{"formula": "SrHgS₂", "sg": "Pnnm, #58", "xc": "DFT-r2SCAN", "net magnetization [μ_B/atom]": 0.0}